First-principles data

| compound | method | remark | result |
|---|---|---|---|
| 4H-SiC with an amorphous Ta$_{0.7}$Er$_{0.3}$O$_{2.2}$ overlayer | r2SCAN with hybrid band edges | a learned potential made the glass; this method failed a lab check: barrier for electrons; 4f levels left out | CBO (insulator minus the semiconductor) 0.286 eV |
| LaSn3 on InGaAs2(110) | r2SCAN with HSE06 band edges | this method failed its lab check | E$_c$ − E$_F$ at the interface -0.07 eV; E$_F$ − E$_v$ at the interface 0.59 eV |